DFT results

HSE06+D3(BJ) gives a free-standing 2D crystal of Hf3 S1 Se2 Te3 (R3) (1-layer slab) a theoretical E<sub>g</sub> of 0.49 eV.